First-principles data

Task: estimate the r²SCAN+rVV10 result for tetrakis(dimethylamido)hafnium adsorbed on a full inhibitor layer of chlorotrimethylsilane (bound by SiMe3Cl → SiC3H8Cl* + ½ H2; 1.9 per nm²), less one molecule per cell, on bare Ru(0001) surface (simulation cell cross-section 1.57 nm²) (remark: the inhibitors move aside, over an unknown barrier; the reference layer relaxed to a lower form).
Answer: d(Hf_ads–Ru_surf), shortest 2.84 Å, height of the precursor Hf atom above the topmost heavy atom of the undisturbed layer -0.9 Å and net molecular charge in the adsorbed state (Bader partitioning) 0.08 e